Simulation summary

* Sn5S2Se2Te [R3m], +2.4% biaxial strain in the (10-10) plane: PET-OMat-S (machine-learned potential) ΔE vs. the undeformed cell 4.480 meV per atom, mean in-plane stress σ∥ (positive = tensile) 1.021 GPa
* rhombohedral Pb₄CdSTe₄ [R3̄m, #166], +0.8% biaxial strain in the (0001) plane: GGA-PBEsol ΔE vs. the undeformed cell 0.785 meV per atom, mean in-plane stress σ∥ (positive = tensile) 0.514 GPa
* trigonal Ga₃Al₃TeSe₂S₃ [P31m, #157], -1% biaxial strain in the (0001) plane: LDA ΔE vs. the undeformed cell 1.821 meV per atom, mean in-plane stress σ∥ (positive = tensile) -1.210 GPa
* hexagonal lithium peroxide, +1% biaxial strain in the (11-20) plane: PET-OMat-S+D3(BJ) (machine-learned potential) ΔE vs. the undeformed cell 0.941 meV per atom, mean in-plane stress σ∥ (positive = tensile) 1.888 GPa
* Ge2Si [I41/amd], +2% biaxial strain in the (110) plane: GFN1-xTB (tight binding) ΔE vs. the undeformed cell 6.222 meV per atom, mean in-plane stress σ∥ (positive = tensile) 2.060 GPa
* InGa2N3 [I-4m2], -1.5% uniaxial strain along [001]: GGA-PBEsol ΔE vs. the undeformed cell 1.187 meV per atom, axial stress under uniaxial loading (tensile positive) -1.917 GPa
* orthorhombic SnGeO₄ [Pmmm, #47], +3% uniaxial strain along [100]: r²SCAN ΔE vs. the undeformed cell 10.00 meV per atom, axial stress under uniaxial loading (tensile positive) 9.727 GPa
* tetragonal HfTiCu [I4mm, #107], -3% uniaxial strain along [100]: PET-OMat-S (machine-learned potential) ΔE vs. the undeformed cell 6.572 meV per atom, axial stress under uniaxial loading (tensile positive) -4.077 GPa